First-principles data

Q: What does r²SCAN give for Cs8Zr4SbF21 [P1]?
A: The computed min. direct gap is 1.77 eV.

Task: estimate the HSE06 result for Te3O8 [C2, No. 5].
Answer: computed min. direct gap 3.39 eV

Task: estimate the HSE06 result for BSeBr [Pnma, No. 62].
Answer: computed min. direct gap 2.99 eV

Task: estimate the r²SCAN result for IO2F [C2, No. 5].
Answer: computed min. direct gap 2.77 eV

Q: What does GGA-PBE give for BiVO4 [Cmcm]?
A: The computed min. direct gap is 2.31 eV.

Task: estimate the HSE06 result for YCuW2O8 [P2/c, No. 13].
Answer: computed min. direct gap 2.62 eV, computed band gap including spin-orbit coupling 2.42 eV, crystal density 7.21 g/cm3 and formation energy ΔEcp relative to the most competing phases 48 meV/atom

Q: What does HSE06 give for Sb2PoTe2 [P-3m1, No. 164]?
A: The computed min. direct gap is 0.29 eV.

Q: What does HSE06 give for InAsO4 [I-4]?
A: The computed min. direct gap is 5.12 eV, the crystal density is 3.54 g/cm3 and the formation energy ΔEcp relative to the most competing phases is 75 meV/atom.

Task: estimate the GGA-PBEsol result for CsKLa2O4 [C2/m].
Answer: computed min. direct gap 3.02 eV

Task: estimate the HSE06 result for PtUO4 [C2/m].
Answer: computed min. direct gap 2.13 eV

Task: estimate the r2SCAN+U result for Mn3WO6 [R3, No. 146].
Answer: computed min. direct gap 2.23 eV

Q: What does HSE06 give for Ba3ZnS4 [Cmc2_1, No. 36]?
A: The computed min. direct gap is 3.33 eV.

Task: estimate the HSE06 result for MgAl3Te4I [P-3m1, No. 164].
Answer: computed min. direct gap 1.70 eV

Task: estimate the HSE06 result for vacancy-ordered double perovskite Rb2PtBr6 [Fm-3m, No. 225].
Answer: computed min. direct gap 2.23 eV

Q: What does HSE06 give for ScOI [C2/m, No. 12]?
A: The computed min. direct gap is 3.31 eV.

Q: What does HSE06 give for delafossite CuAlO2 [R-3m, No. 166]?
A: The computed min. direct gap is 3.98 eV.

Task: estimate the HSE06 result for LaBiO3 [P2_1/c, No. 14].
Answer: computed min. direct gap 4.48 eV

Q: What does HSE06 give for Be2AlF7 [P2_1, No. 4]?
A: The computed min. direct gap is 10.71 eV.

Q: What does HSE06 give for Na2TiSe3 [C2/m, No. 12]?
A: The computed min. direct gap is 1.77 eV.

Q: What does HSE06 give for InGa2Se3 [P1, No. 1]?
A: The computed min. direct gap is 1.57 eV.

Task: estimate the HSE06 result for KInO2 [R-3m].
Answer: computed min. direct gap 3.87 eV

Q: What does HSE06 give for SrLaBr5 [P21/m]?
A: The computed min. direct gap is 4.09 eV.

Task: estimate the HSE06 result for Ag2ZrCl6 [P-31m, No. 162].
Answer: computed min. direct gap 3.71 eV

Q: What does HSE06 give for Cs2AgNbTe4 [Fddd, No. 70]?
A: The computed min. direct gap is 2.08 eV and the computed band gap including spin-orbit coupling is 1.81 eV.